Calculated properties

Pb₄Sn₃Te₇ (#12), +2% uniaxial strain along [100] by DFT (PBE) → V/N 34.9 Å³ per atom